First-principles data

Within rev-vdW-DF2, Sc₂Ge₂Te₅ (P3̄m1) is found to have a length of lattice vector a of 4.170 Å and a c-axis lattice parameter of 17.06 Å.